Computed values

## Mo-on-Mo(110) thermal ALD (precursor: Mo(N(CH3)2)4, reactant: H2O), doses: 10 Pa for 2 s then 100 Pa for 10 s, with 5 s purges
a mean-field microkinetic model on r2SCAN+rVV10//rev-vdW-DF2 (worse than guessing on published processes) results
remark: this model missed its lab check; the model has no sink for the precursor's carbon, so any that stays limits growth; saturation is unsure, as dense layers rebuild the surface; no growth of Mo, with solid C favoured; that may be false, as this functional puts deposition too far uphill
net Mo growth per cycle at 100 °C: 0.00 atoms/nm²
net Mo growth per cycle at 200 °C: 0.00 atoms/nm²
net Mo growth per cycle at 300 °C: 0.00 atoms/nm²